Computed values

Crystal & Symmetry & Method & Remark & ΔH$_f$ [eV/atom] & lab value \\
\hline
monoclinic SrSi$_4$O$_9$ & C2 & SCAN+rVV10 & - & -3.2 & - \\
tetragonal LaScOS$_2$ & P4/nmm & DFT-r2SCAN & - & -2.8 & - \\
MoCo7 & P-6m2 & DFT-HSE06 & doubtful: it includes the strain energy of another functional's geometry & 0.3 & - \\
Ga7P2As3Sb2 & Cm & PET-OMat-S (machine-learned potential) & - & -0.3 & - \\
monoclinic HfZrSnS$_3$Se$_3$ & Cm & PET-OMAD-S+D3(BJ) (machine-learned potential) & - & -1.1 & - \\
Ga6N4PAs & P3m1 & optB88-vdW & - & -0.3 & - \\
monoclinic Cr$_3$AgO$_8$ & C2/m & DFT-PBEsol & - & -1.7 & - \\
rhombohedral ordered Sn$_{1.5}$Si$_{2.5}$C$_3$ & R3m & DFT (LDA) & doubtful: it includes the strain energy of another functional's geometry & 0.8 & - \\
trigonal Dy$_2$O$_2$Se & P$\bar{3}$m1 & SevenNet-l3i5 (machine-learned potential) & - & -3.1 & - \\
orthorhombic NbS$_3$ & Cmcm & vdW-DF-C09 & doubtful: it includes the strain energy of another functional's geometry & -1.2 & - \\
rhombohedral Hg$_2$Be$_3$Se$_5$ & R3m & DFT-r2SCAN & - & -0.5 & - \\
orthorhombic Sr$_3$MnFeO$_7$ & Cmcm & DFT-HSE06 & not the ground state; doubtful: it includes the strain energy of another functional's geometry & -2.3 & - \\
orthorhombic LaAuInGa$_2$ & Imm2 & DFT-PBEsol & - & -0.6 & - \\
orthorhombic YAgAl & Imm2 & BLYP & doubtful: it includes the strain energy of another functional's geometry & -0.5 & - \\
rhombohedral PrAlH$_6$ & R$\bar{3}$m & PET-OMat-S (machine-learned potential) & - & -0.3 & - \\
MgHfRh4Zn2 & I4mm & MACE-MPA-0 (machine-learned potential) & - & -0.7 & - \\
cubic In$_2$BiSe & Fd$\bar{3}$m & DFT-PBEsol & - & -0.2 & - \\
trigonal MoSn$_2$Se$_3$Te$_3$ & P3m1 & SCAN+rVV10 & - & -0.1 & - \\
rhombohedral CdHg$_2$ZnTe$_4$ & R3m & TM & doubtful: it includes the strain energy of another functional's geometry & -0.2 & - \\
tetragonal Cu$_3$In$_4$Sn & P4mm & rSCAN & doubtful: it includes the strain energy of another functional's geometry & 0.1 & - \\
anatase-type ZrO2 & I41/amd & DFT (LDA) & doubtful: it includes the strain energy of another functional's geometry & -3.8 & ZrO2 (phase not stated): formation enthalpy = -1096.7 kJ/mol \\
monoclinic NaH$_2$I & P2$_1$/m & PET-MAD-S 1.6+D3(BJ) (machine-learned potential) & doubtful & -0.8 & - \\
hexagonal MnCoSi & P$\bar{6}$2m & MACE-MPA-0 (machine-learned potential) & - & -0.5 & - \\
Sn5Ge10Si & P3m1 & vdW-DF-C09 & doubtful: it includes the strain energy of another functional's geometry & 0.1 & - \\